DFT results

Q: What does r2SCAN+rVV10 give for the reaction La-O-H* + TiCl4 → La-O-TiCl3* + HCl (next cycle's ligand exchange; following O-H* + LaCp3 → O-La(C5H5)2* + CpH and then O-La(C5H5)2* + H2O → O-La(C5H5)(OH)* + CpH and then O-La(C5H5)(OH)* + H2O → O-La(OH)2* + CpH; the grafted La is bonded to two O and two OH of the surface) on α-cristobalite SiO2(101) with 4.9 single silanols per nm² (1.63 nm² cell) (remark: the starting surface has a lower form)?
A: The slab HOMO energy vs. vacuum before reaction is -7.07 eV, the slab ε_LUMO referenced to the vacuum level (before reaction) is -1.37 eV and the change in the supercell dipole moment along the outward surface normal from the pre-reaction surface to the TS is -0.32 e Å.